Crystal; Case; Method; Remark; Quadrupole coupling C_Q of ⁷¹Ga [MHz]; Field-gradient asymmetry η
amorphous InGaZnO4 (cooled at 3 K/ps); Ga atom (bonded to 4 O at 1.84 to 1.86 Å), defect-free, quenched sample 1; DFT-r2SCAN; "such values missed their lab check; a learned potential made the glass"; 18.3; 0.58
amorphous Ga2O3; "Ga atom (bonded to 4 O; 2.65 Å from the defect) at interstitial H (charge +1; as a hydroxyl; nearest metals Ga at 2.4 Å, Ga at 2.5 Å, Ga at 2.6 Å, Ga at 2.6 Å and Ga at 2.7 Å)"; DFT-r2SCAN; "such values missed their lab check; a learned potential made the glass"; 37.8; 0.11